DFT results

Si7C (space group Pm), at 7.5 GPa by HSE06 => near-Fermi-level density of states (DOS, window half-width ≈ 0.2 eV) 0.031 states/eV per atom
Ag3Pd5 (space group Cm) by rev-vdW-DF2 => near-Fermi-level density of states (DOS, window half-width ≈ 0.2 eV) 0.934 states/eV per atom
Mg3La4Ge (space group P4/mmm), (110) plane strained biaxially by +1% by MS-B86bl => near-Fermi-level density of states (DOS, window half-width ≈ 0.2 eV) 0.962 states/eV per atom
ordered Ag2Te0.5Se2.5 (space group I4/m) by rev-vdW-DF2 => near-Fermi-level density of states (DOS, window half-width ≈ 0.2 eV) 0.506 states/eV per atom
CeAuGe (space group P63mc), (11-20) plane strained biaxially by -1.6% by r²SCAN (remark: doubtful: the average over energy may be far from the value at the Fermi level itself, and can even change the other way) => near-Fermi-level density of states (DOS, window half-width ≈ 0.2 eV) 2.602 states/eV per atom
VPd6In (space group P4/mmm), at 2.5 GPa by TM => near-Fermi-level density of states (DOS, window half-width ≈ 0.2 eV) 0.600 states/eV per atom, spin polarization near the Fermi level 41.63 %, max. atomic spin moment m_s 0.902 μ_B
EuCa6 (space group R-3), (0001) plane strained biaxially by +1.2% by r²SCAN (remark: doubtful: the average over energy may be far from the value at the Fermi level itself, and can even change the other way) => near-Fermi-level density of states (DOS, window half-width ≈ 0.2 eV) 1.161 states/eV per atom
CsBe4Bi3 (space group P4/mmm) by PBEsol+D3(BJ) => near-Fermi-level density of states (DOS, window half-width ≈ 0.2 eV) 0.072 states/eV per atom
Rh7Zn (space group Fm-3m) by PBEsol => near-Fermi-level density of states (DOS, window half-width ≈ 0.2 eV) 0.989 states/eV per atom, arithmetic mean of the Voigt and Reuss shear moduli 143.5 GPa, polycrystalline Young's modulus (Hill) 365.9 GPa, c11 400.0 GPa, c12 205.8 GPa, c44 186.5 GPa
Co5Mo3 (space group P4/mmm) by PBEsol (remark: not the ground state; doubtful: the run may have ended in a false, metastable or unconverged electronic or spin state) => near-Fermi-level density of states (DOS, window half-width ≈ 0.2 eV) 1.101 states/eV per atom, spin polarization near the Fermi level 9.54 %, max. atomic spin moment m_s 1.274 μ_B
VSn2S2Te2Se2 (space group C2/m) by r2SCAN+D3(BJ) => near-Fermi-level density of states (DOS, window half-width ≈ 0.2 eV) 0.421 states/eV per atom, spin polarization near the Fermi level 17.61 %, max. atomic spin moment m_s 1.530 μ_B
Hf5Cd4Al (space group P4/mmm), ε_biax = +1.5% in the (001) plane, all other strains zero by mBEEF => near-Fermi-level density of states (DOS, window half-width ≈ 0.2 eV) 0.886 states/eV per atom
PuGe (space group Pnma), (100) plane strained biaxially by +1.5% by HSE06 => near-Fermi-level density of states (DOS, window half-width ≈ 0.2 eV) 0.313 states/eV per atom, spin polarization near the Fermi level 9.76 %, max. atomic spin moment m_s 5.016 μ_B
Sc4Bi3Te (space group Cmmm) by TM => near-Fermi-level density of states (DOS, window half-width ≈ 0.2 eV) 0.344 states/eV per atom
Mo2NiCo (space group P4/mmm), lattice fixed to that of Mo2RhCo by PBEsol => near-Fermi-level density of states (DOS, window half-width ≈ 0.2 eV) 0.892 states/eV per atom, spin polarization near the Fermi level 15.63 %, arithmetic mean of the Voigt and Reuss shear moduli 97.75 GPa, polycrystalline Young's modulus (Hill) 252.1 GPa, c11 274.9 GPa, c12 198.0 GPa
V3Co2Ga3 (space group P-62m) by PBEsol => near-Fermi-level density of states (DOS, window half-width ≈ 0.2 eV) 0.824 states/eV per atom
RuAg2Cu3 (space group P3m1), +2.4% biaxial strain in the (0001) plane, other dimensions held by PBEsol => near-Fermi-level density of states (DOS, window half-width ≈ 0.2 eV) 0.646 states/eV per atom, spin polarization near the Fermi level 2.27 %, average in-plane stress (σ_xx + σ_yy)/2 (tensile > 0) 8.381 GPa
B2 NiTi (space group Pm-3m) by r²SCAN => near-Fermi-level density of states (DOS, window half-width ≈ 0.2 eV) 1.277 states/eV per atom, average Fermi velocity 3.561 10⁵ m/s
MgLa4Ag2Zn (space group R-3m) by HSE06 => near-Fermi-level density of states (DOS, window half-width ≈ 0.2 eV) 0.927 states/eV per atom
K (space group Im-3m) by PBEsol => near-Fermi-level density of states (DOS, window half-width ≈ 0.2 eV) 0.723 states/eV per atom, average Fermi velocity 8.386 10⁵ m/s
La5Pb4 (space group C2/m) by BEEF-vdW => near-Fermi-level density of states (DOS, window half-width ≈ 0.2 eV) 0.774 states/eV per atom
Ti2WMn3 (space group P4/mmm) by vdW-DF-cx => near-Fermi-level density of states (DOS, window half-width ≈ 0.2 eV) 0.630 states/eV per atom, spin polarization near the Fermi level -27.43 %, max. atomic spin moment m_s 0.618 μ_B
Ti3SnO (space group Pm-3m) by r²SCAN => near-Fermi-level density of states (DOS, window half-width ≈ 0.2 eV) 0.737 states/eV per atom, spin polarization near the Fermi level -10.12 %, max. atomic spin moment m_s 0.859 μ_B
SnTiS3Te (space group P3m1) by LDA => near-Fermi-level density of states (DOS, window half-width ≈ 0.2 eV) 0.595 states/eV per atom